Computed values

Task: estimate the LAK on r²SCAN geometries result for an In atom (bonded to 5 O at 2.04 to 2.32 Å) in InGaZnO4 (amorphous, low density, 4.75 g/cm³) (pristine, quenched model 4) (remark: such values missed their lab check, which had only other elements; a learned potential made the glass; the sign means little, as η is near 1).
Answer: quadrupole coupling C_Q of ¹¹⁵In -307 MHz

Q: What does r²SCAN with semicore states give for an In atom (bonded to 6 O at 2.10 to 2.36 Å) in amorphous indium zinc oxide with an atomic In:Zn ratio of 1:1 (pristine, quenched model 1) (remark: such values missed their lab check, which had only other elements; a learned potential made the glass; the sign means little, as η is near 1)?
A: The quadrupole coupling C_Q of ¹¹⁵In is 172 MHz.

Q: What does HSE06 on r²SCAN geometries give for an In atom (bonded to 5 O; to 6 O without the defect; 2.87 Å from the defect) at an O vacancy (charge +2; the missing O was bonded to 1 In, 1 Ga and 1 Zn; nearest metals Zn at 2.1 Å, Ga at 2.7 Å, In at 2.9 Å, Zn at 3.4 Å and Ga at 3.5 Å) in In-Ga-Zn oxide (amorphous, 1:2:1 metal atomic ratio) (remark: such values missed their lab check, which had only other elements; a learned potential made the glass; includes a lasting rearrangement of the glass)?
A: The quadrupole coupling C_Q of ¹¹⁵In is 381 MHz.

Task: estimate the HSE06 on r²SCAN geometries result for an In atom (bonded to 5 O; 3.13 Å from the defect) at interstitial H (charge -1; as a hydroxyl; nearest metals Zn at 2.3 Å, Ga at 2.5 Å, Ga at 2.5 Å, Zn at 2.6 Å and Zn at 2.8 Å) in amorphous In-Ga-Zn oxide (In:Ga:Zn = 2:1:2) (remark: such values missed their lab check, which had only other elements; a learned potential made the glass; metals trap two of the electrons, and in HSE06 such forms are almost never as stable as charge +1).
Answer: quadrupole coupling C_Q of ¹¹⁵In 215 MHz

Task: estimate the HSE06 on r²SCAN geometries result for an In atom (bonded to 5 O; to 6 O without the defect; 2.34 Å from the defect) at an O vacancy holding two H (charge +2; as one H on metal and a hydroxyl; the missing O was bonded to 4 In; nearest metals In at 2.1 Å, In at 2.2 Å, In at 2.3 Å, In at 2.3 Å and In at 3.4 Å) in In-Ga-Zn oxide (amorphous, 10:1:1 metal atomic ratio) (remark: such values missed their lab check, which had only other elements; a learned potential made the glass).
Answer: quadrupole coupling C_Q of ¹¹⁵In 280 MHz

Q: What does r²SCAN give for an In atom (bonded to 5 O at 2.04 to 2.25 Å) in amorphous In2O3 (defect-free, quenched sample 2) (remark: such values missed their lab check, which had only other elements; a learned potential made the glass)?
A: The quadrupole coupling C_Q of ¹¹⁵In is -279 MHz and the field-gradient asymmetry η is 0.51.

Task: estimate the r²SCAN result for an In atom (bonded to 5 O; 2.67 Å from the defect) at interstitial H (charge +1; as a hydroxyl; nearest metals Ga at 2.4 Å, In at 2.7 Å, In at 2.7 Å, Ga at 2.9 Å and Ga at 3.1 Å) in In-Ga-Zn oxide (amorphous, 4:1:1 metal atomic ratio) (remark: such values missed their lab check, which had only other elements; a learned potential made the glass).
Answer: quadrupole coupling C_Q of ¹¹⁵In 376 MHz and field-gradient asymmetry η 0.80

Q: What does LAK on r²SCAN geometries give for an In atom (bonded to 6 O; 3.59 Å from the defect) at an O vacancy (charge +2; the missing O was bonded to 1 In, 1 Ga and 1 Zn; nearest metals Zn at 2.0 Å, Ga at 2.5 Å, In at 2.5 Å, Zn at 3.2 Å and Ga at 3.6 Å) in In-Ga-Zn oxide (amorphous, 4:2:3 metal atomic ratio) (remark: such values missed their lab check, which had only other elements; a learned potential made the glass)?
A: The quadrupole coupling C_Q of ¹¹⁵In is -200 MHz.